{"compound": "carbon", "space_group": "Fd-3m, #227", "system": "defect pair of germanium at a substitutional site and a carbon interstitial, charge +1, spin 1/2, about C1 symmetry, nucleus: C with 4 C at 1.52 to 1.56 Å, 2.28 Å from the atom with the most spin", "method": "DD-PBE0 on HSE06 geometries", "isotropic ¹³C hyperfine coupling a [MHz]": 22.3, "axial ¹³C hyperfine coupling b (A∥ = a + 2b) [MHz]": 2.53, "net spin on the atom (in its Voronoi cell) [electrons]": 0.018}
{"compound": "4H-silicon carbide", "system": "defect pair of fluorine substituting for carbon and silicon on the carbon site, 4H polytype, charge 0, spin 1/2, on the quasi-cubic site of C and the quasi-cubic site of C, about C1 symmetry, nucleus: C with 4 Si at 1.86 to 1.91 Å, 4.98 Å from the atom with the most spin", "method": "r2SCAN on HSE06 geometries", "remark": "in a test radical the isotropic part was over 25% off the all-electron value", "isotropic ¹³C hyperfine coupling a [MHz]": 37.1, "axial ¹³C hyperfine coupling b (A∥ = a + 2b) [MHz]": 5.09}
{"compound": "α-alumina", "system": "defect pair of carbon substituting for oxygen and gallium substituting for aluminum, charge +1, spin 1/2, about C1 symmetry, nucleus: C with 1 O at 1.52 Å, 2 Al at 1.94 to 2.04 Å and 1 Ga at 2.01 Å, part of the defect and with the most spin", "method": "r2SCAN on HSE06 geometries", "remark": "this charge is never the stable one; in a test radical the isotropic part was over 25% off the all-electron value", "isotropic ¹³C hyperfine coupling a [MHz]": 126, "axial ¹³C hyperfine coupling b (A∥ = a + 2b) [MHz]": 70.4}